Computed values

compound; case; functional; remark; result
P63mc zinc oxide (10-10) covered by P-31c Ti6O(10-10); -; r²SCAN+rVV10 with HSE06 band edges; this method failed a lab check: a barrier's change between two metals on one substrate; "electron barrier -0.37 eV; hole barrier 2.90 eV"
titanium aluminide (101) in contact with titanium monoboride (210); -; r²SCAN+rVV10; -; "work of separation 4.10 J/m²; work of adhesion (at most twice the metal's surface energy) 4.09 J/m²; contact angle 0 degrees; spacing 1.78 Å"
P-3m1 lanthanum oxide (01-11) covered by P-3m1 magnesium iodide (0001); -; r²SCAN+rVV10; -; "work of separation 0.28 J/m²; shortest distance across 3.32 Å; interface dipole -0.07 eV"
W in place of Ni at the interface of NiSi(100) on Si(111); 1.3×10¹⁴ per cm²; HSE06; "the contact is strongly strained; an idealized interface; the same calculation in r2SCAN failed its lab check"; segregation energy (from the interior of NiSi) -0.84 eV
interface of Hg0.375Cd0.625Se0.5625Te0.4375 with cadmium telluride on CdTe(001); -; HSE06 + spin-orbit coupling; -; "electron barrier from the first layer into the second 0.839 eV; hole barrier from the first layer into the second 0.012 eV; calculated first layer's gap 0.416 eV; calculated second layer's gap 1.266 eV"
interface of Si0.21875Ge0.6875Sn0.09375 with Si0.46875Ge0.40625Sn0.125 on Ge(110); -; HSE06 + spin-orbit coupling; -; "electron barrier from the first layer into the second -0.126 eV; hole barrier from the first layer into the second 0.200 eV; calculated first layer's gap 0.714 eV; calculated second layer's gap 0.789 eV"
film of Pnma lanthanum lutetium oxide (001) on Fddd indium oxyfluoride (101); -; r²SCAN+rVV10 with HSE06 band edges; -; "valence offset (film less substrate) 1.06 eV; conduction offset (film less substrate) 4.47 eV"
gold(001) in contact with cobalt disilicide (111); -; r²SCAN+rVV10; -; "work of separation 2.73 J/m²; work of adhesion (at most twice the metal's surface energy) 2.73 J/m²; contact angle 16 degrees; spacing 1.91 Å"
interface of magnesium sulfide with Zn0.4375Cd0.1875Mg0.375S on GaAs(001); -; HSE06 + spin-orbit coupling; -; "electron barrier from the first layer into the second -0.537 eV; hole barrier from the first layer into the second -0.700 eV; calculated first layer's gap 4.534 eV; calculated second layer's gap 3.297 eV"
I-42d silver gallium sulfide (101) covered by P63/m Nb3S4(10-10); -; r²SCAN+rVV10 with HSE06 band edges; this method failed a lab check: a barrier's change between two metals on one substrate; "electron barrier 1.29 eV; hole barrier 0.98 eV"
P21/m NbSe3(001) on P63/mmc Tl(10-11); -; r²SCAN+rVV10; -; "work of separation 0.74 J/m²; shortest distance across 2.95 Å; contact potential 1.68 eV"
amorphous Ta0.7Ho0.3O2.2 on Ge; -; r²SCAN with hybrid band edges; "a learned potential made the glass; this method failed its lab check; 4f levels left out"; "electron barrier 1.82 eV; hole barrier 3.329 eV"
film of I-42d zinc germanium arsenide (110) on I-42d copper aluminum diselenide (110); -; r²SCAN+rVV10; not checked against measurements; "valence offset (film less substrate) 0.35 eV; conduction offset (film less substrate) -0.57 eV"
thallium(0001) in contact with tetragonal zirconia-structured hafnium oxide (101); -; r²SCAN+rVV10; -; spacing 2.64 Å
iridium(111) in contact with barium fluoride (111); -; r²SCAN+rVV10; -; spacing 2.29 Å
R-3m cadmium cyanamide (01-12) covered by Pnma dicalcium silicide (001); -; r²SCAN+rVV10; -; "work of separation 1.24 J/m²; shortest distance across 2.33 Å; interface dipole -0.91 eV"
film of R-3m aluminum carbide (0001) on Pnma dicalcium silicide (100); -; r²SCAN+rVV10 with HSE06 band edges; -; "valence offset (film less substrate) -1.75 eV; conduction offset (film less substrate) -0.28 eV"
film of P-43m copper tantalum sulfide (110) on R-3c gallium oxide (01-12); -; r²SCAN+rVV10 with HSE06 band edges; -; "valence offset (film less substrate) 2.53 eV; conduction offset (film less substrate) 0.74 eV"
P4/nmm CuMnAs(001) covered by Cmcm scandium digermanide (010); -; r²SCAN+rVV10; -; "work of separation 3.29 J/m²; shortest distance across 2.48 Å; contact potential 0.46 eV"
R3m indium monoselenide (0001) covered by Cmcm SrSn(010); -; r²SCAN+rVV10; this method failed a lab check: work of separation; work of separation 0.61 J/m²
indium monoselenide/WTeSe vdW heterojunction; -; r²SCAN+rVV10; -; "binding energy 14.46 meV/Å²; spacing 3.478 Å; interface dipole 0.039 eV"
O-terminated diamond(111) contacted by YPd3; -; r²SCAN with HSE06 band edges; this method failed its lab check; "electron barrier 4.15 eV; hole barrier 1.15 eV"
interface of β-Al1.25In0.25Ga0.5O3 with β-AlGaO3 on β-Ga2O3(001); -; a dielectric-dependent hybrid + spin-orbit coupling; this method failed a lab check: barrier for holes; hole barrier from the first layer into the second -0.105 eV
nickel(001) in contact with lithium fluoride (110); -; r²SCAN+rVV10 with HSE06 band edges; -; electron barrier 5.47 eV
barium(110) in contact with vanadium monoboride (101); -; r²SCAN+rVV10; -; "work of separation 2.11 J/m²; work of adhesion (at most twice the metal's surface energy) 0.80 J/m²; contact angle 0 degrees; spacing 2.21 Å"
iridium(111) in contact with niobium pentoxide (100); -; r²SCAN+rVV10; this method failed a lab check: a work of adhesion's change between two substrates; "work of separation 1.12 J/m²; work of adhesion (at most twice the metal's surface energy) 1.12 J/m²; contact angle 128 degrees"
a-Al2O3–Ni3Ir interface; -; r²SCAN with HSE06 band edges; "a learned potential made the glass; doubtful"; hole barrier 3.934 eV
Cu(001) on Bi2O3(010) (bismite structure); -; r²SCAN+rVV10; -; spacing 1.83 Å
PdSn on ZnO(000-1); -; r²SCAN with HSE06 band edges; this method failed its lab check; "electron barrier 0.34 eV; hole barrier 2.16 eV"
NbPt2 on ZnTe(110); -; r²SCAN with HSE06 band edges; this method failed its lab check; "electron barrier 1.11 eV; hole barrier 0.85 eV"
InGaAs2 channel with an a-Dy0.8Al0.2O1.09N0.27 dielectric; -; r2SCAN; "a learned potential made the glass; this method failed its lab check"; "insulator density 7.362 g/cm³; insulator's optical permittivity 4.083"
P63/mmc molybdenum ditelluride (0001) covered by P-1 In4Sn3O12(01-1); -; r²SCAN+rVV10; -; "work of separation 0.56 J/m²; shortest distance across 3.14 Å; interface dipole 0.59 eV"